CoFe in P-6m2, -1.5% biaxial strain in the (0001) plane; SevenNet-l3i5 (machine-learned potential); lowest optical phonon at the zone centre (negative if imaginary): 134.2 cm⁻¹
beta-tin Si; PBEsol; density of states within about 0.2 eV of the Fermi level: 0.352 states/eV per atom; mean Fermi velocity: 12.84 10⁵ m/s; melting point: 792.2 K; vs measured: Si (Fd-3m): melting point = 1414 °C (single crystal, approximate)
FeNi7 in C2/m, No. 12; PET-OMat-S (machine-learned potential); shear modulus (Hill average): 96.75 GPa; Young's modulus (Hill average): 246.8 GPa
Ti3Cu in Pm-3n, No. 223; EAM (force field); longitudinal speed of sound in a polycrystal: 5.011 km/s; transverse speed of sound in a polycrystal: 2.249 km/s; elastic Debye temperature: 296.9 K
PtSSe in P-3m1, No. 164, P-3m1 order with 25% unlike pairs; LDA (remark: doubtful); density of states within about 0.4 eV of the Fermi level: 0.211 states/eV per atom
CdHg5S6 in Pm, No. 6, -2.25% biaxial strain in the (001) plane, other dimensions held; PBEsol (remark: doubtful: it includes the strain energy of another functional's geometry); energy relative to the unstrained cell: -4.554 meV/atom
WTe2, freestanding sheet; r2SCAN+rVV10; mean in-plane Young's modulus of the sheet: 94.96 N/m
TaMoSe2Te2 in P-6m2, No. 187, +3.6% biaxial strain in the (0001) plane; SCAN; density of states within about 0.2 eV of the Fermi level: 0.555 states/eV per atom
Ag3Au3Sn2 in P-6m2, No. 187; MACE-MPA-0 (machine-learned potential) (remark: without LO-TO splitting); top optical phonon: 126 cm-1
TiMoSi2 in Pmm2; r2SCAN; lattice constant a: 3.119 Å; lattice constant b: 4.001 Å; lattice constant c: 4.650 Å; density: 5.721 g/cm³; mean distance to the nearest neighbour: 2.611 Å; shortest distance from Mo to its first shell of neighbours: 2.607 Å
Zr3Ge2O10 in I4/mmm, No. 139, at 1.5 GPa; PET-OMat-S (machine-learned potential); volume: 10.5 Å³/atom
MnP4 in I4/mmm, No. 139, started as Immm; PBE (remark: not the ground state); density of states within about 0.2 eV of the Fermi level: 0.501 states/eV per atom; spin polarisation near the Fermi level: -8.19 %; largest spin moment on one atom: 1.592 μB
Ti3TaCo8 in R3m, No. 160; PBEsol; density: 9.333 g/cm³; mean distance to the nearest neighbour: 2.439 Å; lattice constant a: 4.644 Å; lattice constant c: 22.75 Å; mean distance from the Ta site to its 16 nearest neighbours: 2.760 Å
wurtzite ZnO; PBE; theoretical smallest direct gap: 0.719 eV; vs measured: band gap = 3.37 eV (wurtzite)
BiSb3Se4Te2 in R3m, No. 160; PBE+D3(BJ); volume: 28.4 Å³/atom
Ti2W2Cu in Cm, No. 8, +1% uniaxial strain along [010]; PBEsol; lattice constant a: 9.546 Å; lattice constant b: 3.267 Å; lattice constant c: 6.752 Å; density: 11.58 g/cm³; mean distance to the nearest neighbour: 2.652 Å; shortest distance from Ti to its first shell of neighbours: 2.671 Å